DFT results

compound & space group & theory & electron effective mass [m_e] \\
\hline
Ba$_{2}$TiPoO$_{6}$ & R$\bar{3}$ & r²SCAN & 1.94 \\
ilmenite CdSnO$_{3}$ & - & r²SCAN & 0.22 \\
KBa2Ta3O10 & Amm2 & r²SCAN & 0.45 \\
LuCr2Ga & Fm-3m & r2SCAN+rVV10 & 0.41 \\
Ag$_{3}$AsS$_{3}$ & R3c & r²SCAN & 0.52 \\
pyrite-type MgTe$_{2}$ & - & r2SCAN+rVV10 & 0.58 \\
ZnGeTeO$_{6}$ & P312 & r²SCAN & 0.29 \\
ordered GaSb$_{0.2}$P$_{0.8}$ & Cm & r²SCAN & 0.29 \\
NaCl-type LaP & - & r²SCAN & 0.16 \\
Tl$_{3}$VO$_{4}$ & P6$_{3}$ & r²SCAN & 0.94 \\
Ag$_{2}$Cd$_{5}$In$_{4}$Se$_{12}$ & P2$_{1}$ & r2SCAN+rVV10 & 0.14 \\
Ac$_{2}$GeI$_{2}$ & R$\bar{3}$m & r2SCAN+D4 & 0.49 \\